DFT results

With r²SCAN+rVV10, we obtain for Nb2PdAl3 [P63/mmc] a net moment of 0.00 μB per atom. With r²SCAN, we obtain for YB7O12 [P-3] a net moment of 0.00 μB per atom. With PBEsol, we obtain for ordered Mg0.5Cd0.5Rh [Fm-3m] a net moment of 0.00 μB per atom. Calculations on MgInCl3 [Cmcm] with r²SCAN+rVV10 yield a net moment of 0.00 μB per atom. With r²SCAN+rVV10, we obtain for BeBrCl [Pmm2] a net moment of 0.00 μB per atom. Calculations on RbAgZnSb4 [F222] with r²SCAN+rVV10 yield a net moment of 0.00 μB per atom. With r²SCAN, we obtain for CsKCdPb [P21/m] a net moment of 0.00 μB per atom. With PBE, we obtain for Ti2NbAlB4 [Pmm2] a net moment of 0.00 μB per atom. Calculations on Hg5P2Cl4 [I-4] with r²SCAN+rVV10 yield a net moment of 0.00 μB per atom. Calculations on kawazulite (Bi2Te2Se) with r²SCAN+D3 yield a net moment of 0.00 μB per atom. With PBEsol, we obtain for NiAs-type NiBi [P63/mmc] a net moment of 0.00 μB per atom. With r²SCAN+rVV10, we obtain for Rb2CuSb [Cmcm] a net moment of 0.00 μB per atom. Calculations on Cd2(SO4)S [I-42d] with r²SCAN yield a net moment of 0.00 μB per atom. Calculations on K2Zr(BO3)2 [R-3m] with r²SCAN yield a net moment of 0.00 μB per atom. Calculations on KCa4As3 [P4/mmm] with r²SCAN+rVV10 yield a net moment of 0.00 μB per atom. Calculations on YThC2N [Cm] with r²SCAN yield a net moment of 0.00 μB per atom. With optB86b-vdW, we obtain for PbBr2 [Fm-3m] a net moment of 0.00 μB per atom. Calculations on La3Po4 [Cmmm] with r²SCAN yield a net moment of 0.00 μB per atom. Calculations on barium silicide (BaSi2) [R-3m] with r²SCAN yield a net moment of 0.00 μB per atom. Calculations on Li2BeSbH [P3m1] with HSE06 yield a net moment of 0.00 μB per atom. Calculations on Sr2AlSbO6 [I4/mmm] with r²SCAN yield a net moment of 0.00 μB per atom. With r²SCAN+rVV10, we obtain for NaAgBr2 [P4/mmm] a net moment of 0.00 μB per atom. Calculations on KNi2In6Ga3 [P6/mmm] with r²SCAN yield a net moment of 0.00 μB per atom. With r²SCAN, we obtain for Mg2Pd4SnSi [R-3m] a net moment of 0.00 μB per atom.